Computed values

Formula & Symmetry & System & Method & Remark & Result \\
\hline
a-GaZnO (Ga:Zn = 5:1) & - & 60 Ga atoms, defect-free, quenched sample 2 & LAK on r2SCAN geometries & such values missed their lab check; a learned potential made the glass & site-averaged absolute value of C_Q for ⁷¹Ga (all Ga sites) 16.9 MHz; mean absolute ⁷¹Ga quadrupolar coupling constant C_Q over the 39 sites coordinated by 4 O atoms 17.7 MHz; mean absolute ⁷¹Ga quadrupolar coupling constant C_Q over the 21 sites coordinated by 5 O atoms 15.4 MHz \\
polar orthorhombic (Pca21) HfO2 with Al on 12.5% of the cation sites and compensating vacancies on 3.12% of the O sites & - & stress-free, one quasi-random Hf28Al4O62 cell, single domain, axis 1 the long one and 3 along the polarization as counted from fluorite & DFT-r2SCAN & not checked against measurements; a more distorted form of the stress-free polar phase is lower & elastic constant C11 248 GPa; elastic constant C22 372 GPa; elastic constant C33 339 GPa; elastic constant C23 122 GPa; elastic constant C13 52 GPa; elastic constant C12 111 GPa \\
*SiICH3 → *SiCH3 + *I over Mo(110) & - & - & harmonic transition-state theory on rev-vdW-DF2 & this method missed its lab check on barriers; no saddle, as the path falls straight to the products; a reactant or product has no intact minimum & 300 °C reverse rate constant per site at unit coverages, log10(k/s⁻¹) -0.1 \\
Mo(110)/a-SiO2/Mo(110) MIM structure with 1.8 added oxygen atoms per nm² & - & Mo atom (bonded to 14 Mo at 2.72 to 3.20 Å; 4.4 Å into the electrode from the electrode's outer plane) in a stack & LAK ΔSCF on r2SCAN geometries & atoms' shifts narrowly missed their lab check; one small model of the interface; the stack has a lower, rebuilt form & XPS binding energy of Mo 3d5/2 with respect to the Fermi level, calibrated to a single experimental line 228.12 eV; ΔBE (Mo 3d, vs. electrode-interior mean) 0.00 eV \\
reaction of aqueous HF with Ge(SiH3)2F-H (a cluster model of SiGe) that breaks the Ge-H bond & - & 3 further explicit waters, etchant at 1 mol/L, associative path & ωB97M-V/C-PCM//B3LYP-D4 & this method missed its lab check; ωB97M-V's barriers for Ge and SiGe are far above those from measured etch rates & ΔG‡ at 25 °C (maximum rise in G from the reactants or any prior minimum) 129.7 kJ/mol; log₁₀(k_TST/s⁻¹) per bond (25 °C, [etchant] = 1 M) -9.9 \\
gas-phase dissociative ionization e⁻ + GaH(OtBu) → Ga(OtBu)⁺ + H + 2 e⁻ & - & - & B2GP-PLYP-D3(BJ)//ωB97X-D3(BJ) & not checked against measurements & 0 K thermochemical threshold energy 9.76 eV \\
cubic Al & #225 & in shear on (111) along [-1-12], other stresses relaxed & DFT-r2SCAN & past the first instability in r2SCAN & stiffness of the softest long-wavelength acoustic mode at a shear strain of 17.5% 11.8 GPa; stiffness of the softest long-wavelength acoustic mode at a shear strain of 21% 2.8 GPa \\
amorphous InGaZnO4 & - & Ga atom (bonded to 4 O; 3.42 Å from the defect) at an O vacancy (charge +2; the missing O was bonded to 1 In and 3 Zn; nearest metals Zn at 2.0 Å, Zn at 2.1 Å, In at 2.3 Å, Zn at 2.6 Å and In at 3.2 Å) & DFT-r2SCAN & such values missed their lab check; a learned potential made the glass & ⁷¹Ga NMR quadrupolar coupling parameter C_Q -18.7 MHz; electric-field-gradient (EFG) asymmetry η 0.84 \\
OH-terminated amorphous SiO2 (4.1 OH nm⁻²) & - & C atom (in a molecule with no bond to the surface; bonded to 2 C and 2 Co) of intact adsorbed dicobalt hexacarbonyl tert-butylacetylene, coverage 0.69 per nm² & r2SCAN on r2SCAN+rVV10 geometries & one small patch, and a learned potential made the glass; the surface is metastable, as it has a lower form & ground-state q_Bader(C) -0.29 e; C Bader charge (core-hole state, incl. hole charge) -1.16 e; change in adsorbate Bader electron population from the ground state to the core-hole state (overestimates electron transfer) 0.05 \\
bare CoSi2(111), ending in a Si-Co-Si trilayer & - & surface Co atom (bonded to H and 7 Si; 0.6 Å below the adsorbate-free surface's top heavy atom) beside reacted AlH3(NMe3) (split into C3H11AlN (on Co and Si) and H (on Co)), coverage 0.91 per nm² & r2SCAN ΔSCF on r2SCAN+rVV10 geometries & its lab check passed, but had no case like this; other products may be lower & Co 2p3/2 BE shift from the substrate signal -0.06 eV; Co 2p3/2 CLS in the initial-state approximation, relative to the substrate peak 0.06 eV; final-state relaxation term in BE(Co 2p3/2) − BE(substrate Co 2p3/2) -0.12 eV \\
4H-SiC & - & Ti interstitial defect, net spin 2 μB at charge +2 and 3 μB at charge +1 & DFT-r2SCAN & from an extrapolated curve; such barriers missed their lab check, and real ones can be far lower & electron capture barrier E_b (classical, CCD, initial charge state q = +2) 0.70 eV; classical thermal barrier for hole capture from the 1D configuration-coordinate model, starting charge state +1 0.86 eV \\
cubic RuAl & #221 & Fe diffusion by exchange with a vacancy, on Ru's site, paired with a vacancy of Ru, rich limits set by the pure elements or spontaneous vacancies, ignoring other compounds & optB86b-vdW on r2SCAN geometries & the same calculation in r2SCAN missed its lab check; an upper bound; diffusion in real samples may be far faster & E_a for diffusion, equilibrium c_v, Ru-rich 3.89 eV; E_a for diffusion, equilibrium c_v, Al-rich 2.64 eV \\
CsCl-type RuSi(110) (Ru/Si-terminated) with an atomic P adlayer & - & 0.97 nm² cell & r2SCAN+rVV10//rev-vdW-DF2 & not checked against measurements & average formation energy per adsorbate at a coverage of 1.0 nm⁻², relative to gas-phase PH3 and H2 -0.80 eV; average formation energy per adsorbate at a coverage of 4.1 nm⁻², relative to gas-phase PH3 and H2 -0.85 eV; average formation energy per adsorbate at a coverage of 6.2 nm⁻², relative to gas-phase PH3 and H2 -0.82 eV; average formation energy per adsorbate at a coverage of 8.2 nm⁻², relative to gas-phase PH3 and H2 -0.77 eV; average formation energy per adsorbate at a coverage of 10.3 nm⁻², relative to gas-phase PH3 and H2 -0.70 eV; average formation energy per adsorbate at a coverage of 14.4 nm⁻², relative to gas-phase PH3 and H2 -0.45 eV \\
the aqueous cleavage of the Si-O bond of Si(OSiH3)(OH)2-OSiH3 (a cluster model of SiO2) by H3PO4 with H3O⁺ & - & 3 further explicit waters, etchant at 1 mol/L, its parts already together, an alternative to the lowest path found, associative path & LC-ωPBE-D3(BJ)/SMD//B3LYP-D4 & this method missed its lab check & ΔG‡ at 25 °C (maximum rise in G from the reactants or any prior minimum) 66.3 kJ/mol \\
gaseous CF3Cl & - & name: chlorotrifluoromethane & ωB97M-V//ωB97X-D3(BJ) & not checked against measurements & adiabatic EA (large bond elongation in the anion) 0.36 eV; negative-ion vertical detachment energy (ion considerably stretched) 3.21 eV \\
ZrNi2Si2 & I4/mmm & r2SCAN structure & LAK & - & a-axis ρ₀λ figure of merit in the constant-mean-free-path approximation 11.8 ×10⁻¹⁶ Ω m²; ρ₀λ product along c (constant mean free path approximation) 7.23 ×10⁻¹⁶ Ω m²; ρλ (constant λ, from direction-averaged σ) 9.75 ×10⁻¹⁶ Ω m² \\
SnCl4 on clean C54-TiSi2(001) & - & coverage 0.64 per nm², intact & r2SCAN+rVV10 & partly dissociated, with a bond stretched by over 18%; the thin slab distorts; the surface is metastable, as it has a lower form; at best metastable, as a reacted form is lower in r2SCAN+rVV10 & Bader charge on the adsorbate (net, positive for electron loss) -1.36 e; change in work function on adsorption (ΔΦ) 1.05 eV \\
gas-phase ion-pair formation e⁻ + HfEtCl → HfCl⁺ + C2H5⁻ + e⁻ & - & - & PBE0-D3(BJ)//ωB97X-D3(BJ) & not checked against measurements; the spin-orbit correction may lower a closed shell slightly too much & 0 K thermochemical threshold energy 10.16 eV \\
rutile-structured TiO2 with Ti-site Ge substitution (2 in 8 f.u.) & - & one quasi-random cell, stress-free, space group Cm, the ideal rutile cell's axes a ≤ b & r2SCAN+rVV10 & not checked against measurements & lattice constant a 4.538 Å; lattice constant b 4.538 Å; unit-cell dimension c 2.940 Å; volume per formula unit 30.27 Å3 \\
polar orthorhombic Hf0.5Zr0.5O2 (S.G. 29, Pca21), 1.56% O site vacancies, uncompensated & - & (001) film at -2% biaxial strain, one quasi-random Hf16Zr16O63 cell, lowest unconstrained path found for polarization reversal in 32 formula units & r2SCAN+rVV10 & - & volume per cation site (TS) 32.62 Å3; calculated E_g (at the transition state) 2.0 eV \\
the gas-phase ion-pair formation e⁻ + C2H5F → C2H5⁺ + F⁻ + e⁻ & - & parent molecule: fluoroethane & PBE0-D3(BJ)//ωB97X-D3(BJ) & not checked against measurements & 0 K thermochemical threshold energy 9.63 eV \\
hexagonal LaCuSn & #194 & r2SCAN structure & LAK + Boltzmann transport with a constant relaxation time & the same calculation in r2SCAN missed its lab check on Hall coefficients for a constant mean free path; the mean Hall coefficient's sign depends on the scattering that is assumed; so anisotropic that a polycrystal's value can lie far from the mean & low-field Hall coefficient R_0 for H ∥ a at T = 295 K 25.9 ×10⁻¹⁰ m³/C; normal Hall coefficient at 295 K in a weak magnetic field parallel to c (negative for n-type conduction) 29.3 ×10⁻¹⁰ m³/C; directionally averaged low-field Hall coefficient R_0 at T = 295 K 27.0 ×10⁻¹⁰ m³/C \\
isolated neutral Na–La diatomic system & - & lowest electronic state found, relative to the separate atoms & scalar-relativistic CCSD(T) & not checked against measurements & potential energy of interaction with the atoms 0.5 Å apart 1149.7 eV; potential energy of interaction with the atoms 0.6 Å apart 678.3 eV; potential energy of interaction with the atoms 0.7 Å apart 412.5 eV; potential energy of interaction with the atoms 0.8 Å apart 252.4 eV; potential energy of interaction with the atoms 0.9 Å apart 159.7 eV; potential energy of interaction with the atoms 1 Å apart 105.9 eV \\
the gas-phase dissociative electron attachment e⁻ + ZnEt(OH) → ZnEt⁻ + OH & - & - & PBE0-D3(BJ)//ωB97X-D3(BJ) & not checked against measurements & 0 K thermochemical threshold energy 3.45 eV \\